Computed values

Q: What does rev-vdW-DF2 give for a neutral vacancy on the tellurium sublattice (site 2 of 7) in GeBiSb3Te7 (space group P3m1, No. 156) (36-site supercell, all Δμ = 0 relative to the elemental phases) (remark: doubtful)?
A: The formation energy E_f is 1.70 eV.

Q: What does LDA give for a neutral S interstitial in TiMoS4 (space group P-6m2) (24-atom cell, from the pure elements) (remark: doubtful: it includes the strain energy of another functional's geometry)?
A: The formation energy E_f is 0.98 eV.

Task: estimate the PET-OMat-S (machine-learned potential) result for a neutral Ta vacancy in a sheet of TaAsBr (36-atom cell, from the pure elements).
Answer: formation energy E_f 1.37 eV

Task: estimate the r2SCAN result for a neutral vacancy on the magnesium sublattice in Li-Mg compound Li2Mg (space group Cmcm, No. 63) (Li-rich environment, 36 atoms per supercell).
Answer: formation energy E_f 0.56 eV

Task: estimate the SevenNet-l3i5 (machine-learned potential) result for a neutral lutetium self-interstitial in LuScSi2O7 (space group C2, No. 5) (33-site supercell, all Δμ = 0 relative to the elemental phases).
Answer: formation energy E_f 3.70 eV

Task: estimate the rev-vdW-DF2 result for a neutral Mo-on-Se antisite (next to 1 Nb and 2 W) in NbW2MoSe8 (space group Pmm2) (24-atom cell, from the pure elements).
Answer: formation energy E_f 3.67 eV

Task: estimate the SevenNet-l3i5 (machine-learned potential) result for a neutral lithium self-interstitial in bcc Li (54-site supercell, all Δμ = 0 relative to the elemental phases).
Answer: formation energy E_f 0.51 eV

Q: What does PET-OMat-S (machine-learned potential) give for a neutral tungsten self-interstitial in tungsten molybdenum carbide (WMoC) (space group P3m1, No. 156) (27-site supercell, all Δμ = 0 relative to the elemental phases)?
A: The formation energy E_f is 7.06 eV.

Q: What does LDA give for a neutral vacancy on the niobium sublattice (site 6 of 8) in Nb4CP3 (space group P3m1, No. 156) (48-site supercell, all Δμ = 0 relative to the elemental phases)?
A: The formation energy E_f is 1.87 eV.

Q: What does PBE give for neutral potassium on the rubidium site in rubidium potassium hydride (RbKH2) (space group R-3m, No. 166) (28-site supercell, all Δμ = 0 relative to the elemental phases)?
A: The formation energy E_f is -0.08 eV.

Task: estimate the PBEsol result for a neutral vacancy on the oxygen sublattice (5-fold site) in barium manganese oxide (Ba3Mn2O8) (space group R-3m, No. 166) (26-site supercell, all Δμ = 0 relative to the elemental phases).
Answer: formation energy E_f 3.91 eV

Task: estimate the LDA result for a neutral vacancy on the tungsten sublattice in a sheet of tungsten selenide (WSe2) (W-rich environment, 36 atoms per supercell) (remark: doubtful: it includes the strain energy of another functional's geometry).
Answer: formation energy E_f 5.81 eV

Task: estimate the optB88-vdW result for neutral sulfur on the selenium site (next to 3 Nb) in NbSn2S4Se2 (space group P3m1, No. 156) (36-site supercell, all Δμ = 0 relative to the elemental phases) (remark: doubtful: it includes the strain energy of another functional's geometry).
Answer: formation energy E_f -0.53 eV

Task: estimate the PBEsol result for a neutral W vacancy in WO3 (space group Pm-3m) (32-atom cell, W-rich) (remark: doubtful).
Answer: formation energy E_f 18.58 eV

Task: estimate the PBE result for a neutral vacancy on the indium sublattice (next to 2 As and 2 P) in In3P2As (space group Cm, No. 8) (30-site supercell, all Δμ = 0 relative to the elemental phases) (remark: doubtful).
Answer: formation energy E_f 3.61 eV

Q: What does LDA give for a neutral vacancy on the fluorine sublattice in cadmium platinum fluoride (CdPtF6) (space group R-3, No. 148) (32-site supercell, all Δμ = 0 relative to the elemental phases) (remark: doubtful: it includes the strain energy of another functional's geometry)?
A: The formation energy E_f is 4.03 eV.